First-principles data

r2SCAN+rVV10 gives the reaction SiHCl* → SiCl* + H* (decomposition of an adsorbed fragment; the group's H moves to a surface Ge atom that is bonded to its site) bridging neighbouring atoms of two dimers in one row (Si and Si) on otherwise clean Si<sub>0.5</sub>Ge<sub>0.5</sub>(001)-(2×1) coherently strained to Si (−2.0% strain) (2.36 nm² simulation cell) (remark: one random arrangement of the alloy; the reference surface relaxed to a lower form) a H–Ge distance for the bond formed in the reaction, in the product of 1.54 Å.